Computed values

At the binary-encounter-Bethe (BEB) theory on G0W0 levels//ωB97X-D3(BJ) level, gaseous SeMe(NiPr2) (name: (diisopropylamido)(methyl)selenium) (remark: not checked against measurements) shows an electron-impact ionization rate coefficient (Maxwellian electrons, kT = 2 eV) of 1.1e-15 m³/s, an electron-impact ionization rate coefficient (Maxwellian electrons, kT = 3 eV) of 7.3e-15 m³/s, an electron-impact ionization rate coefficient (Maxwellian electrons, kT = 5 eV) of 4.3e-14 m³/s and an electron-impact ionization rate coefficient (Maxwellian electrons, kT = 10 eV) of 2.1e-13 m³/s. At the r²SCAN level, the complex formed by H at an interstitial site and a Ca substitutional on Al in Al1 N1 (net spin 1 μB at charge +1 and 0 μB at charge 0) (remark: from an extrapolated curve; such values missed their lab check) shows a relaxation energy (charge +1, from the geometry of charge 0) of 0.42 eV and a Huang Rhys factor (charge +1, from the geometry of charge 0) of 7.3. At the r²SCAN level, cleavage through a sheet of interstitial H in the (100) plane of Mo [Im-3m] (2.52 H per nm² or 1 per 4 primitive cells of the plane, neutral cell, cut between atomic planes 1.58 Å apart) (remark: r2SCAN probably overstates the clean faces' magnetism) shows a rigid separation energy (at a rigid opening of 0.25 Å) of 0.398 J/m², a rigid separation energy (at a rigid opening of 0.45 Å) of 1.071 J/m², a rigid separation energy (at a rigid opening of 0.65 Å) of 1.852 J/m², a rigid separation energy (at a rigid opening of 0.9 Å) of 2.830 J/m², a rigid separation energy (at a rigid opening of 1.4 Å) of 4.445 J/m² and a rigid separation energy (at a rigid opening of 2.2 Å) of 5.883 J/m². At the rev-vdW-DF2 level, the band of the N-H stretch of weakly hydrogen-bonded NH bonded to three Ti (4 modes per cell) at the reacting site after the step N-H* + MoO2Cl2 → N-MoO2Cl* + HCl on TiN(111), with a full layer of NH in the places of the next N (0.9 nm² cell) (remark: such values missed their lab check in r2SCAN+rVV10; an idealized termination; the product may have lower forms) shows a harmonic wavenumber (intensity-weighted mean) of 3361 cm-1. According to r²SCAN, an In atom (with a share of the trapped electrons; neighbours O at 2.10, 2.12, 2.15 and 2.16 Å; nearest metal In at 2.80 Å; 2.28 Å from the defect) at an O vacancy (charge 0; the missing O was bonded to 3 In; nearest metals In at 1.7 Å, In at 2.3 Å, In at 2.5 Å, In at 3.0 Å and In at 3.2 Å) in amorphous indium-zinc oxide (2:1 In:Zn) (remark: not checked against measurements; a learned potential made the glass; the structure isn't a minimum in HSE06; with the core hole its sign may differ) has an initial-state In 1s binding-energy shift (relative to its element's mean in the defect-free film) of 0.29 eV and an initial-state In 1s binding-energy shift (relative to the same atom without the defect) of 0.38 eV. According to RPBE-D3//r2SCAN+rVV10, N₂H₄ on an initially clean (101̄0) surface of GaN (coverage 1.01 per nm², intact) (remark: not checked against measurements) has an adsorption energy (negative if bound) of -1.81 eV. At the r2SCAN+rVV10 level, the reaction AsH2C(CH3)3(g) → AsHC(CH3)3* + H* (dissociative adsorption; AsHC(CH3)3 goes to the Ga atom and H to the As atom) at two bonded surface atoms (bare Ga and bare As) on unpassivated clean GaAs(110) surface (1.35 nm² cell) shows a Bader charge of the reacting Ga atom at the transition state of 0.70 e and a Bader charge of the reacting H atom at the transition state of -0.02 e. At the LAK on r2SCAN geometries level, an O atom (bonded to 2 In and 1 Ga; 2.68 Å from the defect) at interstitial H (charge +1; as a hydroxyl; nearest metals In at 2.7 Å, In at 2.7 Å, In at 2.9 Å, Zn at 3.1 Å and In at 3.1 Å) in amorphous 10:1:1 indium-gallium-zinc oxide (remark: such values missed their lab check; a learned potential made the glass) shows a quadrupole coupling C_Q of ¹⁷O of -3.86 MHz. At the rev-vdW-DF2 level, MoI₄ adsorbed on Si-terminated tetragonal MoSi₂(112) precovered with 4.0 N(CH₃)₂ per nm² (1.24 nm² cell) (remark: it may split as it lands) shows a shortest bond from adsorbate I to surface Si of 3.05 Å and a longest Mo-I bond length within the adsorbate of 2.64 Å. According to rev-vdW-DF2, Cl diffusion away from the bulk at the Si-terminated NbSi₂(101̄2) surface (1.0 Cl atoms/nm², from its most stable site up to 2.15 Å deep to that on the surface) (remark: not checked against measurements; a host atom moved far off its site; metastable, as a structure with a displaced host atom lies over 1 eV lower; a lower route may have been missed; not the effective barrier, as the route passes a lower minimum that would trap the atom) has an energy of the saddle point relative to the starting site (without zero-point energy) of 0.17 eV. According to r2SCAN ΔSCF on r2SCAN+rVV10 geometries, a B atom (in a molecule with no bond to the surface; bonded to 3 O) of intact adsorbed B(OMe)3 on α-cristobalite SiO₂(101) with 4.9 Q³ silanols/nm² (coverage 0.61 per nm²) (remark: its lab check passed, but had no case like this) has a core-level B 1s binding energy (from the vacuum level of the adsorbate-free surface, calibrated to one measured line) of 198.64 eV. According to rev-vdW-DF2, cyclo[C(CHCH3)CHCHCHCH] adsorbed on Ni-terminated δ-Ni2Si(100) (axes b < a < c) precovered with 15.3 Si per nm² (1.05 nm² cell) (remark: this method missed its lab check on clean surfaces) has an adsorption energy (negative if bound) of -1.95 eV and a change in adsorption energy from the clean surface (positive if weaker) of 0.75 eV. At the rev-vdW-DF2 with HSE06 band edges level, K on Pb's site in galena (PbS) [Fm-3m] (with the pure elements as reservoirs) (remark: not checked against measurements) shows a formation energy with Fermi level in mid gap of -1.37 eV and a most stable charge with Fermi level in mid gap of -1 e. According to RPBE on r2SCAN+rVV10 geometries, the short-circuited Mo(110)/Pca2_1-HfO₂(001)/Mo(110) heterostructure (8 cation planes thick, bcc Mo strained to fit the film, abrupt single-domain model, polarization counted from cubic fluorite, with 1 O added for each outermost cation at its top interface, polarized toward the top interface) (remark: not checked against measurements; an energy is sensitive to the k-mesh; includes any change in the interface's reconstruction) has an energy change from the stoichiometric interface (relative to O2 at 0 K, uncorrected) of -3.36 eV per O added. At the r²SCAN level, a Zn atom (bonded to 4 O; 3.59 Å from the defect) at an O vacancy holding one H (charge -1; as H on metal; the missing O was bonded to 1 Ga and 2 Zn; nearest metals Zn at 1.5 Å, Ga at 1.6 Å, Zn at 1.9 Å, Ga at 3.2 Å and Zn at 3.2 Å) in amorphous gallium-zinc oxide (1:2 Ga:Zn) (remark: not checked against measurements; a learned potential made the glass; metals trap two of the electrons, and in HSE06 such forms are almost never as stable as charge +1; without the cell's charged background, about 0.2 eV higher per unit of positive charge; with the core hole its sign may differ) shows an initial-state Zn 1s binding-energy shift (relative to its element's mean in the defect-free film) of -0.29 eV and an initial-state Zn 1s binding-energy shift (relative to the same atom without the defect) of 0.01 eV. According to RPBE//r2SCAN+rVV10, the etch step (*Ge)2GeCl2 + HCl(g) → (*Ge)GeCl3 + *GeH (HCl breaking the Ge-Ge back bond; once the site has reacted with 1 HCl) on Ge(111), with one H on each top Ge atom (1.25 nm² cell) (remark: r2SCAN+rVV10 missed its lab check on barriers) has an activation barrier (from the adsorbed state) of 1.91 eV, a transition-state energy (relative to the separated reactants) of 1.90 eV and a reverse barrier of 1.57 eV.